When CsPd5CdS2 in P4/mmm, tetragonal is calculated with DFT-PBEsol, the E_form is -0.54 eV per atom.
When Mn2PtAl in I4/mmm, tetragonal is calculated with DFT-r2SCAN, the E_form is -0.52 eV per atom.
When Hg3TiMoO2F8 in P1, triclinic is calculated with DFT-r2SCAN, the E_form is -2.40 eV per atom.
When CaMoO3 in Pnma, orthorhombic is calculated with DFT-r2SCAN, the E_form is -2.61 eV per atom. Experimentally, it has a formation enthalpy of -299.4 kcal/mol, or -2.597 eV/atom (298 K).
We ran DFT-r2SCAN on SbSeS in P3m1, trigonal and found that its E_form is -0.14 eV per atom.
When In3Ta3O6(BO3)2 in P-62m, hexagonal is calculated with r2SCAN+rVV10, the E_form is -2.46 eV per atom.
When Si5B2O13 in C2, monoclinic is calculated with r2SCAN+rVV10, the E_form is -2.90 eV per atom.
When LiGaRh4O8 in F-43m, cubic is calculated with DFT-r2SCAN, the E_form is -1.26 eV per atom.